DFT results

Cs2NaMn(CN)6 (P21/c); r2SCAN; rms displacement of Cs along the a axis at 298 K: 0.217 Å; root mean square displacement (RMSD) of Cs along the crystallographic b axis at 298 K: 0.206 Å; √⟨u_c²⟩ of Cs at 298 K: 0.203 Å; rms displacement of Na along the a axis at 298 K: 0.164 Å; root mean square displacement (RMSD) of Na along the crystallographic b axis at 298 K: 0.157 Å; √⟨u_c²⟩ of Na at 298 K: 0.147 Å
RuGaSr4O8 (Cmmm); r2SCAN; rms displacement of Sr along the a axis at 298 K: 0.084 Å; root mean square displacement (RMSD) of Sr along the crystallographic b axis at 298 K: 0.066 Å; √⟨u_c²⟩ of Sr at 298 K: 0.084 Å; rms displacement of Ga along the a axis at 298 K: 0.059 Å; root mean square displacement (RMSD) of Ga along the crystallographic b axis at 298 K: 0.064 Å; √⟨u_c²⟩ of Ga at 298 K: 0.059 Å
CuBiOS (P4/nmm); r2SCAN; √⟨u_c²⟩ of S at 298 K: 0.099 Å; √⟨u_⊥c²⟩ of S at 298 K: 0.101 Å
CsPbPO4 (Pnma); r2SCAN; rms displacement of Cs along the a axis at 298 K: 0.151 Å; root mean square displacement (RMSD) of Cs along the crystallographic b axis at 298 K: 0.132 Å; √⟨u_c²⟩ of Cs at 298 K: 0.151 Å; rms displacement of Pb along the a axis at 298 K: 0.114 Å; root mean square displacement (RMSD) of Pb along the crystallographic b axis at 298 K: 0.141 Å; √⟨u_c²⟩ of Pb at 298 K: 0.136 Å